K2Ti6V2O17 (space group C2/m) / PBE+U / unit-cell edge length a 15.88 Å / unit cell dimension b 3.831 Å / unit-cell edge length c 12.12 Å / conventional-cell β 97.30 degrees
HfTiO4 (space group Pmmm) / DFT (PBE) / unit-cell edge length a 3.113 Å / unit cell dimension b 6.709 Å / unit-cell edge length c 6.747 Å / volumetric mass density 6.843 g/cm3 / avg. NN distance rNN 2.015 Å / shortest Ti–neighbor distance in the first coordination shell 1.983 Å [experiment: HfTiO4 (Pbcn): density 7.21 g/cm³]
MnCoPd3Ni3 (space group P4mm) / DFT (PBE) / unit-cell edge length a 3.755 Å / unit-cell edge length c 7.382 Å / volumetric mass density 9.718 g/cm3 / avg. NN distance rNN 2.569 Å / shortest Ni–neighbor distance in the first coordination shell 2.528 Å / longest Ni bond length in the first coordination shell 2.683 Å
ordered Mg0.375Zn0.625O (space group Cm), uniaxial [100] strain of -0.5% / DFT (PBEsol) / unit-cell edge length a 21.30 Å / unit cell dimension b 3.267 Å / unit-cell edge length c 5.640 Å / volumetric mass density 4.628 g/cm3 / avg. NN distance rNN 1.971 Å / shortest O–neighbor distance in the first coordination shell 1.961 Å